First-principles data

FE Hf0.5Zr0.5O2(111) (Pca2_1) between (111)-oriented rhodium plates with no voltage across them (6 cation planes thick, ordered alloy, fcc Rh strained to fit the film, abrupt single-domain model, polarization counted from cubic fluorite, with 1/2 O added for each outermost cation at its top interface, polarized toward the top interface) was studied in TASK on r2SCAN+rVV10 geometries (remark: not checked against measurements), where its out-of-plane electric field in the film (negative when opposite to the polarization) equals 4.8 MV/cm. a polar Pca2_1 Hf0.5Zr0.5O2(001) slab between the (110) faces of two tungsten electrodes shorted together (film 8 cation planes thick, ordered alloying, bcc W at the film's in-plane lattice constant, sharp monodomain, cubic fluorite reference for P, Ta monolayer substituting the top electrode's film-side first plane, polarization pointing from the bottom interface toward the top) was studied in PBEsol on r2SCAN+rVV10 geometries (remark: not checked against measurements), where its out-of-plane electric field in the film (negative when opposite to the polarization) equals -0.3 MV/cm. Within PBEsol on r2SCAN+rVV10 geometries, a polar Pca2_1 Hf0.5Zr0.5O2(001) slab between the (110) faces of two molybdenum electrodes shorted together (8 cation planes, ordered cation sublattice, film's in-plane lattice imposed on bcc Mo, abrupt monodomain model, top interface with La on all outermost cation sites and a deficit of 1/2 O per such site, P (from cubic fluorite) pointing away from the bottom interface) (remark: not checked against measurements) is found to have an out-of-plane electric field in the film (negative when opposite to the polarization) of -0.1 MV/cm. a (001)-oriented LaNiO3/P4mm-PbZr0.5Ti0.5O3/LaNiO3 heterostructure with LaO-terminated electrodes under short-circuit boundary conditions (17 cation monolayers, terminated by (Zr,Ti)O2 planes, ordered alloy, strained cubic perovskite LaNiO3 fitted to the film, sharp single-domain model) was studied in PBEsol on r2SCAN+rVV10 geometries (remark: not checked against measurements; the electrode is strained by up to 5.1%; sensitive to spin; carriers spilled into the film in r2SCAN+rVV10, so barriers and fields reflect a pinned band edge, not the interface), where its out-of-plane electric field in the film (negative when opposite to the polarization) equals -5.0 MV/cm.